Task: estimate the rev-vdW-DF2 result for NbW3Se6Te2 in #187 (under uniaxial strain of -1.6% in the [1-100] direction).
Answer: near-Fermi-level density of states (DOS, window half-width ≈ 0.4 eV) 0.255 states/eV per atom, strain energy per atom 1.822 meV/atom and uniaxial tensile stress (negative in compression) -1.698 GPa

Task: estimate the DFT-PBEsol result for ZnRhF6 in #147.
Answer: near-Fermi-level density of states (DOS, window half-width ≈ 0.4 eV) 0.645 states/eV per atom, near-E_F spin polarization -38.32 %, largest atomic spin magnetic moment 0.548 μB and ΔE relative to the R-3 configuration 117.0 meV/atom